First-principles data

stannite Cu2CdGeSe4 (I-42m) was studied in DFT (r2SCAN), where its crystal density equals 5.65 g/cm^3, its energy relative to competing phases equals 3 meV/atom and its E_coh per atom equals 3.27 eV/atom. Measurements on it find a density of 5.707 g/cm³ (stannite, 300 K, X-ray). Ta₃Si₄ (I4/mmm, no. 139) was studied in DFT (r2SCAN), where its crystal density equals 10.27 g/cm^3, its energy relative to competing phases equals 193 meV/atom, its E_coh per atom equals 6.41 eV/atom and its density of states at the Fermi level equals 0.38 per eV per atom. Within r2SCAN+rVV10, NaMgAs (P4/nmm, no. 129) is found to have a crystal density of 3.01 g/cm^3, an energy relative to competing phases of -97 meV/atom and an E_coh per atom of 2.79 eV/atom. Within r2SCAN+rVV10, Er₂AsBr₂ (P-3m1, no. 164) is found to have a crystal density of 7.02 g/cm^3, an energy relative to competing phases of -64 meV/atom and a density of states at the Fermi level of 0.24 per eV per atom.